Calculated properties

HSE predicts that interstitial H near the SiO2/Si(110) interface (0.3 Å from interface 1 into the Si, q = +1: bonded to 1 Si, q = -1: bonded to 1 Si) (remark: one site in one model; its rebonding leaves an atom further out short of a bond) has a net magnetic moment (spin only) in charge state 0 of 1 Bohr magnetons, a closest-neighbor bond length of the H atom, to Si, charge state 0 of 1.487 Å, a q_IAO(H), charge state 0 of -0.13 e and a largest Hirshfeld atomic magnetic moment, on Si, in charge state 0 of 0.42 Bohr magnetons.

HSE gives In_P point defect near the interface of a coherent In0.5Ga0.5As epilayer on InP(001) (2.1 Å deep in InP, measured from interface 1, 4-fold coordinated by In) (remark: one site in one model) a net magnetic moment (spin only) in charge state +2 of 2 Bohr magnetons, a shortest interatomic distance from the In atom to a bonded neighbor, In, charge state +2 of 2.846 Å, a q_IAO(In), charge state +2 of 0.09 e and a largest Hirshfeld atomic magnetic moment, on In, in charge state +2 of 0.55 Bohr magnetons.

HSE gives V_Ga close to the coherent Al0.25Ga0.75N/GaN(0001) heterointerface, Al0.25Ga0.75N strained to GaN (in GaN, 1.0 Å from interface 1 (GaN (0001), Ga face, against Al0.25Ga0.75N), 4 N neighbours) (remark: one site in one model) a net magnetic moment (spin only) in charge state -2 of 1 Bohr magnetons, a closest N–N distance across the vacancy at charge -2 of 3.46 Å and a largest Hirshfeld atomic magnetic moment, on N, in charge state -2 of 0.74 Bohr magnetons.

HSE gives an O vacancy with added S near the interface of nitrided SiO2 on the polar faces of 4H-SiC (interface 1, 4H-SiC(0001) (Si face) against nitrided a-SiO2, site 0.9 Å into the SiO2) (remark: one site in one model) a net magnetic moment (spin only) in charge state 0 of 0.00 Bohr magnetons, a closest-neighbor bond length of the S atom, to Si, charge state 0 of 2.097 Å and a q_IAO(S), charge state 0 of -0.42 e.

HSE predicts that substitutional N on an O site with added H near the amorphous Al2O3/amorphous InGaZnO4 interface (depth in a-InGaZnO4 = 0.6 Å, relative to interface 2) (remark: one site in one model; the passivant doesn't stay bonded at the defect) has a net magnetic moment (spin only) in charge state +4 of 2 Bohr magnetons and a largest Hirshfeld atomic magnetic moment, on N, in charge state +4 of 1.01 Bohr magnetons.

HSE gives an O vacancy plus added NH near the interface between amorphous La2O3 and the amorphous SiO2 beneath it (depth in a-La2O3 = 1.8 Å, relative to interface 1) (remark: one site in one model; the passivant doesn't stay bonded at the defect) a net magnetic moment (spin only) in charge state +2 of 0.00 Bohr magnetons.

HSE predicts that interstitial O atom in the vicinity of the a-Al2O3/a-InGa3Zn2O8 interface (in a-InGa3Zn2O8, 0.8 Å from interface 1, nearest neighbours 1 O + 1 Zn (q = +1) and 1 Al + 1 Ga + 1 Zn (q = -2)) (remark: one site in one model) has a net magnetic moment (spin only) in charge state +1 of 1 Bohr magnetons, a shortest interatomic distance from the O atom to a bonded neighbor, O, charge state +1 of 1.299 Å, a q_IAO(O), charge state +1 of -0.28 e and a largest Hirshfeld atomic magnetic moment, on O, in charge state +1 of 0.51 Bohr magnetons.

r2SCAN+rVV10 predicts that a single Cl atom on free-standing monolayer 1H-WSe2 with two Se vacancies, one per face, as close together as possible (at the transition state for permeation) (remark: bonds of the sheet break open) has a net spin magnetic moment μ_s of 1 Bohr magnetons, a μ_anti,max (PAW sphere) of 0.21 Bohr magnetons and a largest per-atom magnetic moment, absolute size within its PAW sphere of 0.23 Bohr magnetons.

HSE gives C_O accompanied by added F near the interface of an a-SiO2 layer on a-InGaZnO4 (model #2) (depth in a-InGaZnO4 = 3.7 Å, relative to interface 1) (remark: one site in one model) a net magnetic moment (spin only) in charge state +1 of 0.00 Bohr magnetons.

HSE predicts that near-interfacial V_O defect with one Cl atom added, a-HfO2 on a-InGaZnO4 (depth in a-HfO2 = 5.7 Å, relative to interface 1) (remark: one site in one model; the defect moves or rebonds away from this site) has a net magnetic moment (spin only) in charge state +2 of 1 Bohr magnetons, a closest-neighbor bond length of the Cl atom, to Hf, charge state +2 of 2.475 Å, a q_IAO(Cl), charge state +2 of -0.18 e and a largest Hirshfeld atomic magnetic moment, on O, in charge state +2 of 0.69 Bohr magnetons.

HSE06-D3(BJ) on r2SCAN+rVV10 geometries gives one O2 molecule on free-standing monolayer 1H-MoS2 with a vacancy of one Mo and three of its S neighbours (cut from the upper face) (in its physisorption well on the upper side) (remark: the defect has reconstructed, with an atom moved to another site; the molecule can also react with the sheet) a net spin magnetic moment μ_s of 2 Bohr magnetons and a computed E_LUMO − E_HOMO at Γ (77 sheet atoms per periodic cell) of 1.41 eV.

HSE gives nitrogen vacancy near the interface of silicon (111) with Si3N4 (layer: amorphous Si3N4, distance from interface 1: 4.5 Å, bonded atoms: 3 Si) (remark: one site in one model) a net magnetic moment (spin only) in charge state 0 of 1 Bohr magnetons, a closest Si–Si distance across the vacancy at charge 0 of 2.49 Å and a largest Hirshfeld atomic magnetic moment, on Si, in charge state 0 of 0.27 Bohr magnetons.

HSE predicts that an O-vacancy–F complex near the SiO2/Si0.5Ge0.5(001) interface (Si0.5Ge0.5 strained to Si) (Si0.5Ge0.5 side of interface 1, d = 0.3 Å) (remark: one site in one model) has a net magnetic moment (spin only) in charge state 0 of 1 Bohr magnetons, a closest-neighbor bond length of the F atom, to Si, charge state 0 of 1.607 Å, a q_IAO(F), charge state 0 of -0.53 e and a largest Hirshfeld atomic magnetic moment, on Si, in charge state 0 of 0.48 Bohr magnetons.

HSE predicts that a Ga vacancy near the interface of SiO2 on the polar faces of GaN (0.6 Å into the GaN from interface 1, the Ga face, (0001), of GaN against SiO2, at a site bonded to 3 N + 1 O) (remark: one site in one model) has a net magnetic moment (spin only) in charge state +4 of 1 Bohr magnetons, a closest N–N distance across the vacancy at charge +4 of 1.09 Å and a largest Hirshfeld atomic magnetic moment, on N, in charge state +4 of 0.78 Bohr magnetons.

RPBE-D3(0) on r2SCAN+rVV10 geometries predicts that one Br atom on free-standing monolayer h-BN with a single B vacancy whose 3 rim atoms are replaced by O (atom at the site where it lands) has a net spin magnetic moment μ_s of 1 Bohr magnetons.

HSE06+D3(BJ) predicts that interstitial H near the interface of h-BN on monolayer WSe2 (0.5 Å into the monolayer WSe2 from interface 2, bonded to 1 N at charge +1, bonded to 1 B at charge -1) (remark: one site in one model) has a net magnetic moment (spin only) in charge state -1 of 0.00 Bohr magnetons, a closest-neighbor bond length of the H atom, to B, charge state -1 of 1.270 Å and a q_IAO(H), charge state -1 of -0.13 e.

HSE predicts that a Si dangling bond (backed by two N and one O) with added Br near the interface of Si4O5N2 on Si(001) (1.9 Å into the amorphous Si4O5N2 from interface 1) (remark: one site in one model) has a net magnetic moment (spin only) in charge state 0 of 0.00 Bohr magnetons, a closest-neighbor bond length of the Br atom, to Si, charge state 0 of 2.209 Å and a q_IAO(Br), charge state 0 of -0.21 e.

HSE gives O vacancy in the vicinity of the a-Al2O3/a-HfO2 interface (layer: amorphous HfO2, distance from interface 1: 1.9 Å, bonded atoms: 3 Hf) (remark: one site in one model) a net magnetic moment (spin only) in charge state 0 of 0.00 Bohr magnetons and a closest Hf–Hf distance across the vacancy at charge 0 of 3.18 Å.

HSE gives interstitial O near the interface of amorphous Al2O3 on β-Ga2O3(-201) (3.1 Å into the amorphous Al2O3 from interface 1, bonded to 2 Al + 1 O at charge +2, bonded to 3 Al at charge -2) (remark: one site in one model) a net magnetic moment (spin only) in charge state 0 of 0.00 Bohr magnetons, a shortest interatomic distance from the O atom to a bonded neighbor, O, charge state 0 of 1.452 Å and a q_IAO(O), charge state 0 of -0.46 e.

HSE gives an N dangling bond (backed by two Si and one Ga) with added F near the interface of Si3N4 on the polar faces of GaN (1.3 Å into the amorphous Si3N4 from interface 1, the Ga face, (0001), of GaN against Si3N4) (remark: one site in one model; the passivant also bonds to other atoms) a net magnetic moment (spin only) in charge state 0 of 0.00 Bohr magnetons, a closest-neighbor bond length of the F atom, to N, charge state 0 of 1.426 Å and a q_IAO(F), charge state 0 of -0.15 e.

HSE gives interstitial Ga atom in the vicinity of the a-HfO2/a-InGaZn4O7 interface (on the a-HfO2 side, 0.1 Å from interface 2, bonds to O: 5 at charge +3, 5 at charge +1) (remark: one site in one model) a net magnetic moment (spin only) in charge state +3 of 0.00 Bohr magnetons, a closest-neighbor bond length of the Ga atom, to O, charge state +3 of 1.871 Å and a q_IAO(Ga), charge state +3 of 1.03 e.

HSE predicts that an N vacancy near the interface of Al2SiO5 on GaN(0001) (0.8 Å into the GaN from interface 2, the N face, (000-1), of GaN against Al2SiO5, at a site bonded to 3 Ga + 1 Si) (remark: one site in one model) has a net magnetic moment (spin only) in charge state -1 of 0.00 Bohr magnetons and a shortest Si-Ga distance across the vacancy in charge state -1 of 2.69 Å.

HSE gives V_As close to the interface of Al2O3 and As-terminated In0.5Ga0.5As(001) (distance into In0.5Ga0.5As from interface 1 of 9.7 Å, interface 1 being the upper (001) face of In0.5Ga0.5As with As termination, against Al2O3, neighbours 2 Ga + 2 In) (remark: one site in one model) a net magnetic moment (spin only) in charge state +2 of 1 Bohr magnetons, a closest In–In distance across the vacancy at charge +2 of 3.87 Å and a largest Hirshfeld atomic magnetic moment, on In, in charge state +2 of 0.25 Bohr magnetons.

HSE predicts that an O vacancy with added 2 H near the interface of Hf0.5Zr0.5O2/SiO2 on Si(001) (0.1 Å into amorphous Hf0.5Zr0.5O2 from interface 2, the first SiO2/Hf0.5Zr0.5O2 interface) (remark: one site in one model) has a net magnetic moment (spin only) in charge state +2 of 0.00 Bohr magnetons.

RPBE-D3(0) on r2SCAN+rVV10 geometries gives a single Br atom on free-standing monolayer 1H-WSe2 with two Se vacancies, one per face, as close together as possible (at the transition state for permeation) (remark: bonds of the sheet break open; new bonds form within the sheet; an electronic state is unsure) a net spin magnetic moment μ_s of 1 Bohr magnetons.

HSE predicts that a near-interfacial germanium vacancy in a SiO2/Si0.75Ge0.25 heterostructure ((110) orientation, Si0.75Ge0.25 strained to match Si) (2.6 Å deep in Si0.75Ge0.25, measured from interface 2, 4-fold coordinated by Si) (remark: one site in one model) has a net magnetic moment (spin only) in charge state -1 of 1 Bohr magnetons, a closest Si–Si distance across the vacancy at charge -1 of 2.58 Å and a largest Hirshfeld atomic magnetic moment, on Si, in charge state -1 of 0.33 Bohr magnetons.

HSE gives oxygen vacancy near the interface of germanium (001) with GeO2 (layer: amorphous GeO2, distance from interface 1: 0.4 Å, bonded atoms: 2 Ge) (remark: one site in one model) a net magnetic moment (spin only) in charge state -1 of 1 Bohr magnetons, a closest Ge–Ge distance across the vacancy at charge -1 of 3.21 Å and a largest Hirshfeld atomic magnetic moment, on Ge, in charge state -1 of 0.26 Bohr magnetons.